DFT results

Compound  Symmetry  Functional  CBM effective mass [m_0]
Sc4GaAs5  Imm2  AM05  1.74
CsGeO6I  P312  MS0  0.61
cubic KNaBaSn  F4̄3m, No. 216  TASK  0.41
monoclinic ordered Al₀.₅Ga₀.₅S  Cm, No. 8  rVV10  0.34